Simulation summary

Compound & Space group & System & Method & Result \\
\hline
Li8PbO6 & R-3, rhombohedral & -3% biaxial strain in the (11-20) plane, other dimensions held & GGA-PBEsol & energy relative to the unstrained cell 13.03 meV/atom; mean in-plane stress, positive in tension -7.313 GPa \\
Al4As2NSb & Pm, monoclinic & - & PET-OMat-S (machine-learned potential) & shear modulus (Hill average) 37.23 GPa; Young's modulus (Hill average) 94.90 GPa \\